Computed values

Calculations on ScNbRhH2 in P4/nmm with r²SCAN yield a net moment of 0.00 μB per atom.

With r²SCAN+rVV10 with independent particles and G0W0's gap, at 230 nm, we obtain for orthorhombic AlOBr in Pmmn, #59 a birefringence at 230 nm, if that lies below the direct gap of 0.227 and a refractive index at 230 nm, if that lies below the direct gap of 1.93.

With r²SCAN+rVV10, we obtain for tetragonal Y3H2S3 in I4/mmm, #139 a density of 4.27 g/cm³, an energy above competing phases of 110 meV/atom, a cohesive energy of 5.20 eV/atom and a states at Fermi level of 0.40 per eV per atom.

With r²SCAN, we obtain for tetragonal CsTaP2 in I-42d, #122 a net moment of 0.00 μB per atom.

Calculations on tetragonal MgAl in P4/mmm, #123 with r²SCAN yield a density of 2.27 g/cm³, an energy above competing phases of 22 meV/atom, a cohesive energy of 2.65 eV/atom and a states at Fermi level of 0.38 per eV per atom.

With r²SCAN+U, we obtain for rhombohedral Ni2MnFeO6 in R3, #146 an energy of formation of -1.44 eV per atom.

Calculations on cubic Sr3BiO in Pm-3m, #221 with PBE yield an energy of formation of -1.47 eV per atom.

With HSE06, we obtain for tetragonal TlAsO4 in I-4, #82 an energy of formation of -0.95 eV per atom.

With AMSET without the carriers' screening of phonons (r²SCAN's bands fitted to HSE06's, with spin-orbit coupling), we obtain for TlScS2 in R-3m (temperature: 600, bands: hse06, carriers: electrons, doping: 19) a share of polar phonons in the pure crystal's scattering of electrons at 600 K of 84 %, a rate at which polar phonons scatter electrons in the pure crystal at 600 K of 288.6 per ps and a Seebeck coefficient with 10¹⁹ electrons per cm³ at 600 K by AMSET of -438 μV/K.

Calculations on orthorhombic AcPd in Cmcm, #63 with PBEsol with the coupling to phonons yield a Sommerfeld coefficient γ of 3.87 mJ/(mol K²).

In experiments on KIO3 (monoclinic), the formation enthalpy is -121.5 kcal/mol (298 K). With r²SCAN, we obtain for cubic KIO3 in I23, #197 an energy of formation of -0.99 eV per atom.

With r²SCAN, we obtain for orthorhombic KLiBr2 in Cmc21, #36 a largest coupling of a longitudinal thickness vibration of 1.7 %, a largest longitudinal piezoelectric strain coefficient of 10.4 pC/N, a largest longitudinal piezoelectric stress coefficient of 0.19 C/m², a largest longitudinal piezoelectric voltage coefficient of 144.7 mV m/N, a hydrostatic piezoelectric coefficient of 1.5 pC/N and a largest piezoelectric shear coefficient of 15.2 pC/N.

With an optimally tuned hybrid with spin-orbit coupling, we obtain for orthorhombic RhO(OH) in Pmn21, #31 a theoretical band gap of 2.28 eV.

Calculations on tetragonal Ba2CrSe2Br2 in I4/mmm, #139 with r²SCAN+rVV10 yield an energy of formation of -1.93 eV per atom.

Calculations on trigonal AgSnSeI in P3m1, #156 with r²SCAN yield an energy of formation of -0.33 eV per atom.

With r²SCAN, we obtain for monoclinic CsSbO2 in C2/c, #15 a hole mass in the heaviest direction of 19.81 mₑ, a density-of-states mass of the holes of 9.61 mₑ, a holes' distance to the next band at their edge of 1.25 eV and a holes' least distance to the next band, among the states near their edge of 0.95 eV.

With r²SCAN, we obtain for Sr2RuIr3 in R-3m a volume of 19.1 Å³ per atom.

With HSE06, we obtain for monoclinic Si2SBr2 in C2/m, #12 a theoretical band gap of 1.68 eV.

With r²SCAN+rVV10 with independent particles and HSE06's gap, where absorption reaches 1 per μm, we obtain for rhombohedral In2ZrBr6 in R-3, #148 (remark: by direct transitions alone, 0.18 eV above the indirect gap) a photon energy at which absorption reaches 1 per μm of 3.02 eV.

Calculations on tetragonal ThRu2Si2 in I4/mmm, #139 with r²SCAN yield a density of 9.44 g/cm³, a cohesive energy of 6.57 eV/atom and a states at Fermi level of 0.45 per eV per atom.

Calculations on orthorhombic RbCaI3 in Pnma, #62 with r²SCAN, without spin-orbit coupling yield a mean electron mass of 1.34 electron masses.

With r²SCAN+rVV10, we obtain for rhombohedral LiYSe2 in R-3m, #166 a static permittivity of 17.4.

With HSE06, we obtain for monoclinic Hg3SnF6 in C2/m, #12 a theoretical least direct gap of 3.18 eV.

In experiments on TiH2 (Fm-3m), the density is 3.75 g/cm³ (fcc). In experiments on TiH2 (phase not stated), the cohesive energy is 3.59 eV per atom. Calculations on delta-TiH2 in Fm-3m with r²SCAN yield a density of 3.87 g/cm³, an energy above competing phases of -60 meV/atom, a cohesive energy of 3.66 eV/atom and a states at Fermi level of 0.50 per eV per atom.